Task: estimate the r2SCAN result for KBN2H6 [P21].
Answer: r2SCAN gap without the coupling 5.06 eV

Q: What does r2SCAN give for PdC8O2N2H10I2 [P-1]?
A: The r2SCAN gap without the coupling is 2.57 eV.